Calculations on the (100) facet of W4TiAs4 (I4/m) with r2SCAN meta-GGA yield a vacuum work function of 4.68 eV.

Calculations on the (001) facet of Pt2Ba2H (Pmmn) with r2SCAN meta-GGA yield a vacuum work function of 1.94 eV.

With GGA-PBE, we obtain for the (010) facet of Au4Ca3 (Immm) a vacuum work function of 2.68 eV.

With GGA-PBE, we obtain for the (0001) surface of SrBeSi (P63/mmc) a vacuum work function of 1.89 eV.

With r2SCAN meta-GGA, we obtain for the (0001) facet of Tl4CdPt3Cs2 (R-3m) a vacuum work function of 1.21 eV.

With r²SCAN+rVV10, we obtain for the (100) surface of B2 ZrRu (Pm-3m) a vacuum work function of 3.43 eV.

Calculations on the (010) facet of Ga4CoTh (Cmcm) (NM calculation) with r²SCAN+rVV10 yield a vacuum work function of 4.32 eV.

Calculations on the (01-18) facet of eta-Hf3N2 with r2SCAN meta-GGA yield a vacuum work function of 2.75 eV.

Calculations on the (001) facet of VZrGe (I4/mmm) with r²SCAN+rVV10 yield a vacuum work function of 3.03 eV.

With r2SCAN meta-GGA, we obtain for the (103) facet of Ce2AsN2 (I4/mmm) a vacuum work function of 3.02 eV.

With GGA-PBE, we obtain for the (1-10) facet of Li2Cs7Si2O8 (P-1) a vacuum work function of 1.53 eV.

Calculations on the (0001) facet of Ga6Y2Ba (P6/mmm) with GGA-PBE yield a vacuum work function of 1.77 eV.